DFT results

Calculations on a neutral Mg-on-Ce antisite in MgCe [Pm-3m] (32-atom cell, Ce-rich) with PET-OMat-S (machine-learned potential) yield an energy of formation of 0.0 eV.